Calculated properties

Q: What does MACE-MPA-0 (machine-learned potential) give for Zr$_2$Ag$_3$PdSn$_2$ (Pn$\bar{3}$m)?
A: The G$_H$ is 18.76 GPa, the E$_{Hill}$ is 53.35 GPa, the highest zone-center phonon frequency of the computed cell is 190.9 cm⁻¹ and the Voigt-Reuss-Hill Poisson ratio ν$_{VRH}$ is 0.422.

Q: What does PET-MAD-S 1.6+D3(BJ) (machine-learned potential) give for Al$_4$Ga$_2$AsP$_5$ (P1)?
A: The G$_H$ is 47.26 GPa, the E$_{Hill}$ is 118.7 GPa, the highest zone-center phonon frequency of the computed cell is 445.0 cm⁻¹, the formation energy referenced to the R3 phases of Ga$_6$AsP$_5$ and Al$_6$AsP$_5$ is 2.050 meV/atom, the Voigt-Reuss-Hill Poisson ratio ν$_{VRH}$ is 0.256 and the Vickers hardness H$_V$ from an empirical formula is 7.136 GPa.

Q: What does PBEsol give for TaRuO$_4$ (I4$_1$md) (remark: doubtful)?
A: The G$_H$ is 103.9 GPa, the E$_{Hill}$ is 275.4 GPa, the stiffness matrix element C11 is 577.8 GPa, the stiffness matrix element C12 is 46.10 GPa, the stiffness matrix element C13 is 191.6 GPa and the stiffness matrix element C33 is 356.2 GPa.

Q: What does SevenNet-l3i5 (machine-learned potential) give for LaYSbBi (R3m)?
A: The G$_H$ is 23.43 GPa, the E$_{Hill}$ is 61.12 GPa, the stiffness matrix element C11 is 83.26 GPa, the stiffness matrix element C12 is 29.83 GPa, the stiffness matrix element C13 is 43.44 GPa and the stiffness matrix element C33 is 68.08 GPa.

Q: What does SevenNet-l3i5 (machine-learned potential) give for La4Y4Bi3Sb (I4mm)?
A: The G$_H$ is 13.22 GPa, the E$_{Hill}$ is 36.67 GPa, the highest zone-center phonon frequency of the computed cell is 153.0 cm⁻¹, the formation energy referenced to the P4/nmm phases of LaYBi and LaYSb is 0.805 meV/atom, the Voigt-Reuss-Hill Poisson ratio ν$_{VRH}$ is 0.387 and the polycrystalline longitudinal sound velocity is 3.162 km s⁻¹.

Task: estimate the PBEsol result for Ga$_3$Al$_2$P$_4$Sb (R3m).
Answer: G$_H$ 40.33 GPa, E$_{Hill}$ 102.4 GPa, stiffness matrix element C11 131.1 GPa, stiffness matrix element C12 48.18 GPa, stiffness matrix element C13 39.52 GPa and stiffness matrix element C33 152.2 GPa

Q: What does SevenNet-0 (machine-learned potential) give for Hf2CN4 (P-3m1)?
A: The G$_H$ is 32.03 GPa, the E$_{Hill}$ is 90.09 GPa, the stiffness matrix element C11 is 214.6 GPa, the stiffness matrix element C12 is 117.9 GPa, the stiffness matrix element C13 is 120.2 GPa and the stiffness matrix element C33 is 318.2 GPa.

Q: What does MACE-MPA-0 (machine-learned potential) give for BaAgI3 (C2/m)?
A: The G$_H$ is 5.13 GPa, the E$_{Hill}$ is 13.86 GPa, the Voigt-Reuss-Hill Poisson ratio ν$_{VRH}$ is 0.352, the polycrystalline longitudinal sound velocity is 2.150 km s⁻¹, the transverse acoustic velocity v$_T$ in polycrystalline form is 1.028 km s⁻¹ and the Θ$_D$ (elastic) is 98.38 K.

Q: What does MACE-MPA-0 (machine-learned potential) give for Ir$_2$CoAl (P3m1)?
A: The G$_H$ is 98.22 GPa, the E$_{Hill}$ is 256.3 GPa, the stiffness matrix element C11 is 371.7 GPa, the stiffness matrix element C12 is 163.3 GPa, the stiffness matrix element C13 is 138.8 GPa and the stiffness matrix element C33 is 345.5 GPa.

Task: estimate the PET-OMat-S (machine-learned potential) result for PbCdSn$_2$Se$_4$ (Pmmm).
Answer: G$_H$ 20.64 GPa, E$_{Hill}$ 54.05 GPa, Voigt-Reuss-Hill Poisson ratio ν$_{VRH}$ 0.310, polycrystalline longitudinal sound velocity 3.361 km s⁻¹, transverse acoustic velocity v$_T$ in polycrystalline form 1.765 km s⁻¹ and Θ$_D$ (elastic) 195.0 K

Q: What does MACE-MPA-0 (machine-learned potential) give for Co$_2$Ni$_3$Pd$_3$ (P2/m)?
A: The G$_H$ is 79.06 GPa, the E$_{Hill}$ is 207.0 GPa, the highest zone-center phonon frequency of the computed cell is 254.3 cm⁻¹, the formation energy referenced to the R$\bar{3}$m phases of CoNi$_3$ and CoPd$_3$ is 33.40 meV/atom, the Voigt-Reuss-Hill Poisson ratio ν$_{VRH}$ is 0.309 and the polycrystalline longitudinal sound velocity is 5.358 km s⁻¹.

Task: estimate the PET-OMat-S (machine-learned potential) result for Zn3SiGe2C3S3 (P31m).
Answer: G$_H$ 71.95 GPa, E$_{Hill}$ 177.2 GPa, highest zone-center phonon frequency of the computed cell 673.9 cm⁻¹, formation energy referenced to the P3m1 phases of ZnGeCS and ZnSiCS -2.888 meV/atom, Voigt-Reuss-Hill Poisson ratio ν$_{VRH}$ 0.231 and polycrystalline longitudinal sound velocity 6.697 km s⁻¹

Task: estimate the PET-OMat-S (machine-learned potential) result for HfZrS (Imm2).
Answer: G$_H$ 57.49 GPa, E$_{Hill}$ 148.9 GPa, highest zone-center phonon frequency of the computed cell 314.5 cm⁻¹, formation energy referenced to the P63/mmc phases of Hf$_2$S and Zr$_2$S 2.745 meV/atom, Voigt-Reuss-Hill Poisson ratio ν$_{VRH}$ 0.295 and polycrystalline longitudinal sound velocity 4.856 km s⁻¹

Task: estimate the PET-OMat-S (machine-learned potential) result for CaPt2AlSi (P4/nmm).
Answer: G$_H$ 21.08 GPa, E$_{Hill}$ 59.53 GPa, stiffness matrix element C11 143.2 GPa, stiffness matrix element C12 73.48 GPa, stiffness matrix element C13 112.4 GPa and stiffness matrix element C33 174.9 GPa

Task: estimate the PET-OMat-S (machine-learned potential) result for YMoN$_3$ (P2$_1$/m).
Answer: G$_H$ 46.28 GPa, E$_{Hill}$ 122.8 GPa, Voigt-Reuss-Hill Poisson ratio ν$_{VRH}$ 0.327, polycrystalline longitudinal sound velocity 6.094 km s⁻¹, transverse acoustic velocity v$_T$ in polycrystalline form 3.090 km s⁻¹ and Θ$_D$ (elastic) 413.2 K

Task: estimate the PET-OMat-S (machine-learned potential) result for Mg$_6$AuBi$_2$ (P$\bar{6}$2m).
Answer: G$_H$ 15.96 GPa, E$_{Hill}$ 42.79 GPa, stiffness matrix element C11 68.67 GPa, stiffness matrix element C12 35.02 GPa, stiffness matrix element C13 32.47 GPa and stiffness matrix element C33 65.78 GPa